[HSE06+D3(BJ)] TaMoS4 (P1): computed band gap = 0.00 eV
[rVV10] TeOBr2I2 (C2/m): atomic volume = 31.1 A^3/atom